DFT results

According to DFT-r2SCAN, RuWV2P4 (#4) has a formation energy of -0.67 eV per atom.
At the DFT-r2SCAN level, chalcopyrite BeGeAs2 shows a shear modulus of 58.4 GPa and a Young's modulus of 140 GPa.
At the DFT-r2SCAN level, Y2Rh3Si2 (C2/m) shows a formation energy of -0.97 eV per atom.
According to DFT-PBE, In8IrCe2 (#123) has a density of 8.44 g/cm³, an energy above competing phases of -1 meV/atom, a cohesive energy of 3.54 eV/atom and a states at Fermi level of 1.15 per eV per atom.